Calculated properties

Calculations on NbRhPb (space group F-43m, no. 216) with r2SCAN yield a lowest optical phonon at the zone centre (negative if imaginary) of 160.0 cm⁻¹. With PBEsol, we obtain for LaRh2Si2N (space group I4/mmm, no. 139) an energy of formation of -1.21 eV per atom. With PBEsol, we obtain for SrSn2Ge2 (space group P-3m1, no. 164) a resistivity times mean free path, ρλ (along c) of 87.25 10⁻¹⁶ Ω m². With SevenNet-0 (machine-learned potential), we obtain for MgHfAu2 (space group Fm-3m, no. 225) (in the MgHfPd2 lattice) a lowest optical phonon at the zone centre (negative if imaginary) of 72.86 cm⁻¹. With PET-OMat-S+D3(BJ) (machine-learned potential), we obtain for RbBiSTe (space group R3m, no. 160) a bulk modulus of 33 GPa. With rev-vdW-DF2, we obtain for CsSrIrH6 (space group F-43m, no. 216) a mean electron mass of 0.86 electron masses. With r2SCAN, we obtain for SnPb5SiO8 (space group Imm2, no. 44) a density of 7.337 g/cm³, a mean distance to the nearest neighbour of 1.974 Å, a lattice constant a of 7.409 Å, a lattice constant b of 7.510 Å, a lattice constant c of 10.66 Å and a mean distance from Sn to its 2 nearest neighbours of 2.043 Å. Calculations on CaMgIn2 (space group Fm-3m) with PET-OMAD-S (machine-learned potential) yield a lowest optical phonon at the zone centre (negative if imaginary) of 86.06 cm⁻¹.